DFT results

Ag3AuHg2O8 (P-1) / DFT (PBEsol) / effective mass of electrons 1.22 mₑ
LaNd2SnO (P4/mmm), (001) plane strained biaxially by -2% / HISS / computed electronic band gap 0.00 eV
CrCu3 (Pmmn) / DFT (r2SCAN) (remark: not the ground state; doubtful: it includes the strain energy of another functional's geometry) / E_form 0.17 eV per atom
Ta2Au2C (R-3m) / MS2 / volume per atom 15.0 Å3/atom
In3B2P5 (R-3m) / DFT (PBEsol) / volume per atom 18.4 Å3/atom
InCrO2 (C2/m), (010) plane strained biaxially by -0.75% / DFT (r2SCAN) / largest In–ligand distance in the first coordination shell 2.235 angstrom / strain perpendicular to the (010) plane 0.416 %
Pt2BiN3 (P21) / PET-MAD-S 1.6 (machine-learned potential) (remark: without LO-TO splitting) / ω_max(Γ) 1619 cm^-1
PdPt2AgO6 (Cmmm), +2.4% biaxial strain in the (001) plane / DFT (PBEsol) / volume per atom 11.8 Å3/atom